First-principles data

Task: estimate the r2SCAN+rVV10 result for SrMgTe2 [P-3m1, no. 164].
Answer: shear modulus 25 GPa and Young's modulus E 63 GPa

Task: estimate the r2SCAN+rVV10 result for MgCo2P2 [I4/mmm, no. 139].
Answer: shear modulus 79 GPa and Young's modulus E 202 GPa

Task: estimate the r²SCAN result for MgB12H10 [Imma].
Answer: shear modulus 12 GPa and Young's modulus E 30 GPa

Q: What does r²SCAN give for Cu2ZrO4 [I41/a, no. 88]?
A: The shear modulus is 82 GPa and the Young's modulus E is 219 GPa.

Task: estimate the r²SCAN result for NaCaGd2Y3O5Br2Cl4 [Cm, no. 8].
Answer: shear modulus 18 GPa and Young's modulus E 46 GPa

Q: What does r²SCAN give for WPt [Pmma]?
A: The shear modulus is 159 GPa and the Young's modulus E is 410 GPa.

Task: estimate the r2SCAN+rVV10 result for MnTi3Se6S2 [C2/m, no. 12].
Answer: shear modulus 24 GPa and Young's modulus E 59 GPa

Task: estimate the r²SCAN result for niobium oxyphosphate (NbO(PO4)) [P41212, no. 92].
Answer: shear modulus 40 GPa and Young's modulus E 106 GPa

Task: estimate the r²SCAN result for ScInO3 [R-3].
Answer: shear modulus 77 GPa and Young's modulus E 204 GPa

Task: estimate the r²SCAN result for Hf2Ni9Ge [P4/mmm, no. 123].
Answer: shear modulus 97 GPa and Young's modulus E 252 GPa

Q: What does PBEsol give for NaSc2Ti2VN6 [P-3m1]?
A: The shear modulus is 130 GPa and the Young's modulus E is 320 GPa.

Q: What does r²SCAN give for Ni3Mo8N12 [R-3, no. 148]?
A: The shear modulus is 180 GPa and the Young's modulus E is 451 GPa.